| Formula | System | Functional | Remark | Vineyard attempt frequency along [0-10] [THz] | Absolute value of the imaginary vibrational frequency at the transition state, along [0-10] [THz] |
|---|---|---|---|---|---|
| Cu adatom on (001)-oriented C2/m CuAl with a mixed Al/Cu top layer | ideally cut slab, termination of lowest surface energy, bulk cell with β = 125° | r2SCAN meta-GGA | not checked against measurements | 2.5 | 2.1 |